Ag₂InGaTe₂Se₂ in #5 / r²SCAN+rVV10 / volume 28.8 A^3/atom